Compound & Symmetry & Functional & Remark & Result \\
\hline
RbSrVS$_4$ & P2$_1$/m, monoclinic & r2SCAN+rVV10 & - & electron density of states mass 2.1 m_e; effective density of conduction states at 300 K 7.8e+19 per cm³; distance to the next conduction band 0.17 eV; hole mass 1.3 m_e; hole density of states mass 4.0 m_e; effective density of valence states at 300 K 2e+20 per cm³ \\
PdPtZn$_6$ & P4/mmm, tetragonal & r²SCAN & - & interband ε2 (3 eV) 8.9; interband ε2 (5 eV) 7.0 \\
Nd$_2$(SO$_4$)$_3$ & C2/c, monoclinic & r2SCAN shifted to the HSE06 gap & - & refractive index at long wavelengths 1.65; electronic permittivity 2.73; refractive index at 589 nm 1.67; birefringence at long wavelengths 0.026; birefringence at 589 nm 0.027; Abbe number 67 \\
La$_8$GaAl$_2$ & C2/m, monoclinic & r²SCAN & - & mean Bader charge (La) 0.65 e; mean Bader charge (Ga) -1.81 e; mean Bader charge (Al) -1.69 e \\
Cs$_4$CeY$_3$Se$_8$ & R$\bar{3}$m, rhombohedral & r2SCAN+rVV10 & - & electron density of states mass 0.91 m_e; effective density of conduction states at 300 K 2.2e+19 per cm³; distance to the next conduction band of its spin 0.00 eV; distance to the conduction bottom of the other spin 0.03 eV; hole density of states mass 16 m_e; effective density of valence states at 300 K 1.6e+21 per cm³ \\
Y2WCrSi2C & Cm & r²SCAN & - & plasma frequency 2.38 eV; rms Fermi velocity 3.73 ×10⁵ m/s; resistivity times mean free path 33.4 ×10⁻¹⁶ Ω m²; lowest plasma frequency 1.92 eV; highest plasma frequency 2.87 eV; resistivity times mean free path along best axis 22.7 ×10⁻¹⁶ Ω m² \\
C13H11BrF3NO4 & P-1 & r2SCAN+rVV10 & - & formation energy -0.5 eV per atom \\
WRu$_6$Al$_5$ & Cmmm, orthorhombic & r²SCAN & metallic, and in good metals electrons carry most of the heat & bulk over shear modulus 1.88; longitudinal sound speed 6.60 km/s; transverse sound speed 3.68 km/s; mean sound speed 4.10 km/s; Debye temperature 512 K; minimum lattice thermal conductivity 1.4 W/(m K) \\
SrMg$_2$Ir$_2$ & I4/mmm, tetragonal & r²SCAN & - & unscreened plasma energy of free electrons 1.58 eV; least unscreened plasma energy over polarisations 1.06 eV; lowest plasmon 9.48 eV; sunlight absorbed by an opaque piece 46 %; daylight through a 10 nm film 18 %; width of hyperbolic range 0.00 eV \\
Y$_2$Ti$_4$Al$_3$C$_3$ & C2/c, monoclinic & r²SCAN & - & band centre from the Fermi level (filled shells, C 2p) -2.98 eV \\
NaMgAuTe2 & P2/c & r2SCAN with spin–orbit coupling & - & valence spin splitting 0.00 meV; valence spin splitting coefficient α 0.00 eV Å; conduction spin splitting 0.00 meV; conduction spin splitting coefficient α 0.00 eV Å \\
CoIr$_4$Ga$_3$ & I4/mmm, tetragonal & r²SCAN & - & interband ε2 (3 eV) 17; interband ε2 (5 eV) 8.2 \\
Na$_4$La$_3$BiS$_8$ & R$\bar{3}$m, rhombohedral & HSE06 & - & calculated band gap 3.2 eV \\
Nb$_2$Pd & P4/nmm, tetragonal & r²SCAN & - & mean Bader basin volume (Nb) 16.6 Å³; mean Bader basin volume (Pd) 17.9 Å³ \\
MgFeTiO$_4$ & P4$_1$22, tetragonal & r2SCAN+U shifted to the HSE06 gap & - & refractive index at 589 nm (across c) 2.24; refractive index at 589 nm (along c) 2.19 \\
ordered SrBr$_{1.6}$Cl$_{0.4}$ & P4/n, tetragonal & r2SCAN+rVV10 shifted to the HSE06 gap & - & refractive index at 589 nm (across c) 1.86; refractive index at 589 nm (along c) 1.85 \\
RbCaNpBr6 & P-31c & r2SCAN+U & - & calculated band gap 2.9 eV \\
Hf$_3$RhCu$_2$ & Cmmm, orthorhombic & r²SCAN & - & states at the Fermi level 0.82 per eV per atom \\
Ag$_2$W$_2$O$_7$ & P$\bar{1}$, triclinic & r²SCAN & - & electron density of states mass 3.1 m_e; effective density of conduction states at 300 K 1.4e+20 per cm³; distance to the next conduction band 0.68 eV; hole mass 2.7 m_e; hole density of states mass 4.5 m_e; effective density of valence states at 300 K 2.4e+20 per cm³ \\
Nb2Mn3Fe & C2 & r²SCAN & - & elastic constant (C11) 242 GPa; elastic constant (C12) 77.6 GPa; elastic constant (C13) 51.8 GPa; elastic constant (C22) 248 GPa; elastic constant (C23) 66.0 GPa; elastic constant (C33) 260 GPa \\
Li4Cd2Sn & R-3m & r²SCAN & - & resistivity times mean free path along worst axis 31.1 ×10⁻¹⁶ Ω m² \\
LaHfNbN3 & P21/m & r²SCAN & - & absorption of a small sphere in water (400 to 700 nm) 13 μm²/μm³; absorption of a small sphere in water (700 to 1350 nm) 7.5 μm²/μm³ \\
AgZn$_2$WO$_6$ & P1, triclinic & r²SCAN & - & energy above hull 92 meV/atom; cohesive energy 4.63 eV/atom; density 7.04 g/cm³; formation energy with spin-orbit coupling -1.545 eV/atom \\
Ba$_2$InSnS$_5$ & Cmc2$_1$, orthorhombic & r2SCAN+rVV10 & - & field gradient Vzz (In) 7.98 ×10²¹ V/m²; field gradient's asymmetry (In) 0.95; quadrupole coupling size (In) 149 MHz; highest NQR line (In) 22.9 MHz; field gradient Vzz (Sn) -11.0 ×10²¹ V/m²; field gradient's asymmetry (Sn) 0.81 \\